DFT results

Crystal, Symmetry, System, Functional, Remark, Result
tetragonal Al2Ga2La, "I4/mmm, tetragonal", "Lu dopant on a La site, substituted fraction x = 1/9", optB88-vdW, -, density of states within about 0.4 eV of the Fermi level 0.420 states/eV per atom
hexagonal HfMoNi6, "P-6m2, hexagonal", -, PBEsol, -, density of states within about 0.4 eV of the Fermi level 0.725 states/eV per atom
hexagonal Cd2HgS3, "P6_3mc, hexagonal", "Ga dopant on a Cd site (site 2 of 2), substituted fraction x = 1/12", HSE06, -, calculated widest gap near the Fermi level 1.153 eV; calculated gap between filled and empty levels 0.000 eV
orthorhombic SeSnTe, "Pnma, orthorhombic", "(110) face, film thickness 7.8 Å", PBEsol, -, mean distance to the nearest neighbour 2.715 Å; distance between the film's outermost nuclei 7.063 Å; shortest distance between two atoms 2.622 Å
Ga4Al4Se7S, P3m1, "neutral Ga vacancy (site 4 of 4), 48-atom cell, from the pure elements", r²SCAN+rVV10, doubtful: it includes the strain energy of another functional's geometry, defect formation energy 2.0 eV
orthorhombic FeGeSc2Si, "Imm2, orthorhombic", -, PBEsol+DMFT, -, largest lasting moment of a d shell in the paramagnet 0.416 μB; largest instantaneous moment of a d shell 1.826 μB; mass enhancement of the quasiparticles 1.268
orthorhombic Nb2Sn3, "Cmce, orthorhombic", -, PET-OMat-S (machine-learned potential), -, energy of formation -0.1 eV per atom
monoclinic Al2As2InN, "Cm, monoclinic", -, LDA, -, density of states within about 0.2 eV of the Fermi level 0.073 states/eV per atom
monoclinic CSi7, "Cm, monoclinic", -, PBEsol, -, density of states within about 0.4 eV of the Fermi level 0.108 states/eV per atom
YTaO4, Pmn21, "(100) surface, 10.6 Å film", HSE06, "doubtful: the cells may differ in a second way, such as a distortion that only some of them made, so their differences needn't come from the stated change", electron affinity 2.5 eV
hexagonal AsFe3, "P6_3/mmc, hexagonal", "(0001) face, film thickness 4.2 Å", HSE03, doubtful: it includes the strain energy of another functional's geometry, surface energy 1.2 J/m²
MgLa2IrO6, P21/c, "(010) surface, 11.2 Å film", HSE06, -, largest spin moment on one atom 0.556 μB
YZrAs, I4/mmm, "(100) surface, 6.1 Å film", HISS, doubtful: it includes the strain energy of another functional's geometry, surface energy 1.5 J/m²
monoclinic S3SeSn2, "C2/m, monoclinic", -, HSE06+D3, -, calculated smallest direct gap 1.979 eV
AgCu7, Cmmm, "Li substituting for Ag, 1 in 4", PBEsol, -, density of states within about 0.4 eV of the Fermi level 0.295 states/eV per atom
InSbSe3, -, 2D sheet, PBEsol, -, calculated widest gap near the Fermi level 0.320 eV; calculated gap between filled and empty levels 0.320 eV
CoIrSb2O8, P-1, -, PBEsol, -, density of states within about 0.4 eV of the Fermi level 0.499 states/eV per atom
orthorhombic AlSn5Zn6Zr4, "Fmmm, orthorhombic", -, r2SCAN, -, mean distance from Sn to its 12 nearest neighbours 3.010 Å
orthorhombic B4Mg, "Pnma, orthorhombic", "Be dopant on a Mg site, substituted fraction x = 1/8", TPSS, doubtful: it includes the strain energy of another functional's geometry, substitution energy 1.6 eV
rhombohedral perovskite GaLaO3, -, "Cr dopant on a Ga site, substituted fraction x = 1/8", MS-PBEl, doubtful: it includes the strain energy of another functional's geometry, substitution energy -1.1 eV
tetragonal Bi2Ga2Sn, "I4/mmm, tetragonal", -, LDA, -, density of states within about 0.4 eV of the Fermi level 0.536 states/eV per atom
Sc5Al3N8, P4mm, "neutral N vacancy (site 5 of 6), 32-atom cell, from the pure elements", rSCAN, doubtful: it includes the strain energy of another functional's geometry, defect formation energy 4.4 eV
trigonal Al2AsGa2Sb3, "P3m1, trigonal", "neutral antisite Ga on the Al sublattice (site 2 of 2), periodic cell with 32 atoms", r²SCAN+SOC, -, density of states within about 0.4 eV of the Fermi level 0.034 states/eV per atom
tetragonal RhSc2Zn, "P4/mmm, tetragonal", "(110) face, film thickness 9.1 Å", rMS-RPBEl, doubtful: it includes the strain energy of another functional's geometry, surface energy 1.4 J/m²